Computed values

crystal  symmetry  system  theory  E_vac − EF [eV]  experimental value
trigonal NiPdSb₂(10-11)  P-3m1  without spin polarization  r2SCAN+rVV10  4.66  -
hexagonal MnGe (manganese monogermanide)  P6₃/mmc  (20-23) slab  r2SCAN meta-GGA  4.55  -
monoclinic W₄BeB₄(31-1)  C2/m  -  r2SCAN meta-GGA  4.85  -
hexagonal Ba₃Pt₇Ag₈(30-32)  P-62m  -  r2SCAN meta-GGA  3.87  -
tetragonal YZr₂N₃(110)  I4/mmm  -  r2SCAN meta-GGA  1.80  -
orthorhombic UTaC₂(112)  Pnma  -  r2SCAN meta-GGA  4.03  -
cubic Ir₂Si(110)  Fm-3m  -  r2SCAN meta-GGA  5.06  -
orthorhombic CoPt(061)  Cmcm  -  r2SCAN meta-GGA  4.81  -
β-tantalum(001)  P4₂/mnm  -  r2SCAN meta-GGA  3.92  Ta (Im-3m): work function = 4.15 eV (single crystal, (001) face)
hexagonal Pd₃Ga(0001)  P6₃/mmc  -  r2SCAN meta-GGA  4.88  -
hexagonal HoErOs₄(21-30)  P6₃mc  -  r2SCAN+rVV10  3.79  -
PaCo2Si2  I4/mmm  (103) surface  r2SCAN meta-GGA  4.24  -